With r2SCAN+D4, we obtain for rhombohedral Al4 C1 Cl6 O1 [R3m, No. 160] (1 GPa) a calculated band gap Eg of 2.73 eV.
With PBEsol, we obtain for tetragonal Al4 Ge1 Sn1 Te2 [I-4, No. 82] (under uniaxial strain of -1.2% in the [110] direction) a calculated band gap Eg of 0.81 eV.
With HSE06+D3, we obtain for tetrafluoromethane phase II (8 GPa) a calculated band gap Eg of 12.97 eV.
With HSE06, we obtain for monoclinic S1 Se1 Ti1 [Pc, No. 7] a calculated band gap Eg of 1.88 eV.